Computed values

We ran r²SCAN + spin-orbit coupling on rutile SnO2 and found that its intrinsic charge-carrier density (n_i, 900 K) is 6.9e+14 per cm³.